- amorphous In-Zn oxide (In:Zn = 2:1), O atom (neighbours Zn at 2.00 Å (which has 4 O), Zn at 2.01 Å (4 O), In at 2.15 Å (6 O), Zn at 2.20 Å (5 O)), defect-free, quenched sample 2, 1 eV broadening, energy scale calibrated to ZnO's measured peak: r²SCAN with a full core hole (remark: not checked against measurements; a learned potential made the glass) O K-edge absorption cross section at the 1st of 4 peaks 1.07 Mb, absolute height of the 2nd of 4 peaks in the oxygen K-edge absorption spectrum 0.77 Mb, O K-edge XANES peak cross-section (peak 3 of 4) 0.52 Mb, O K-edge NEXAFS peak height (absolute cross section, 4th of 4 peaks) 0.38 Mb
- amorphous InGaO_x (In/Ga = 1/5), O atom (neighbours Ga at 1.96 Å (which has 4 O), Ga at 1.97 Å (4 O), In at 2.18 Å (5 O), In at 2.38 Å (6 O); 2.25 Å from the defect) at an O vacancy (charge +2; the missing O was bonded to 1 In and 2 Ga; nearest metals Ga at 2.1 Å, In at 2.3 Å, Ga at 3.1 Å, Ga at 3.5 Å and In at 3.6 Å), broadened by 1 eV, energy scale aligned to the experimental peak of ZnO: LAK with a full core hole on r²SCAN geometries (remark: not checked against measurements; a learned potential made the glass) O K-edge absorption cross section at the 1st of 4 peaks 1.92 Mb, absolute height of the 2nd of 4 peaks in the oxygen K-edge absorption spectrum 0.66 Mb, O K-edge XANES peak cross-section (peak 3 of 4) 0.52 Mb, O K-edge NEXAFS peak height (absolute cross section, 4th of 4 peaks) 0.43 Mb
- InGaZnO4 (amorphous, quench rate = 270 K/ps), O atom (neighbours Zn at 1.89 Å (which has 4 O), Zn at 1.94 Å (4 O), Zn at 2.08 Å (5 O), In at 2.11 Å (6 O)), defect-free quenched configuration #7, spectral broadening 1 eV, measured ZnO peak used as the energy calibration standard: r²SCAN with a full core hole (remark: not checked against measurements; a learned potential made the glass) O K-edge absorption cross section at the 1st of 4 peaks 0.90 Mb, absolute height of the 2nd of 4 peaks in the oxygen K-edge absorption spectrum 0.79 Mb, O K-edge XANES peak cross-section (peak 3 of 4) 1.00 Mb, O K-edge NEXAFS peak height (absolute cross section, 4th of 4 peaks) 0.49 Mb
- amorphous GaZnO_x (Ga/Zn = 1/1), O atom (neighbours Ga at 1.81 Å (which has 4 O), Ga at 1.92 Å (5 O), Zn at 1.94 Å (4 O)), defect-free quenched configuration #3, spectral broadening 1 eV, measured ZnO peak used as the energy calibration standard: r²SCAN with a full core hole (remark: not checked against measurements; a learned potential made the glass) O K-edge absorption cross section at the 1st of 3 peaks 1.18 Mb, absolute height of the 2nd of 3 peaks in the oxygen K-edge absorption spectrum 0.86 Mb, O K-edge XANES peak cross-section (peak 3 of 3) 0.82 Mb
- amorphous InZnO_x (In/Zn = 1/2), O atom (neighbours Zn at 1.97 Å (which has 4 O), Zn at 1.98 Å (4 O), Zn at 2.00 Å (4 O), Zn at 2.02 Å (4 O)), defect-free quenched configuration #1, spectral broadening 1 eV, measured ZnO peak used as the energy calibration standard: r²SCAN with a full core hole (remark: not checked against measurements; a learned potential made the glass) O K-edge absorption cross section at the 1st of 3 peaks 1.09 Mb, absolute height of the 2nd of 3 peaks in the oxygen K-edge absorption spectrum 1.14 Mb, O K-edge XANES peak cross-section (peak 3 of 3) 0.35 Mb
- amorphous InZnO_x (In/Zn = 1/5), O atom (neighbours Zn at 1.88 Å (which has 4 O), Zn at 1.94 Å (4 O), Zn at 2.02 Å (4 O), In at 2.15 Å (6 O)), defect-free quenched configuration #4, spectral broadening 1 eV, measured ZnO peak used as the energy calibration standard: LAK with a full core hole on r²SCAN geometries (remark: not checked against measurements; a learned potential made the glass) O K-edge absorption cross section at the 1st of 2 peaks 0.87 Mb, absolute height of the 2nd of 2 peaks in the oxygen K-edge absorption spectrum 1.15 Mb